Compound; Case; Theory; Remark; In 3d binding energy relative to the average for indium in the defect-free film [eV]
amorphous-phase InGaZnO4; "In atom (neighbours O at 2.03, 2.13, 2.17 and 2.22 Å; H at 1.78 Å; nearest metal Zn at 3.02 Å; 1.78 Å from the defect) at an O vacancy holding two H (charge +2; as one H on metal and a hydroxyl; the missing O was bonded to 3 In; nearest metals In at 2.0 Å, In at 2.1 Å, In at 2.3 Å, Zn at 3.1 Å and In at 3.2 Å)"; r²SCAN ΔSCF; "not checked against measurements; a learned potential made the glass; without the cell's charged background, about 0.2 eV higher per unit of positive charge"; 0.03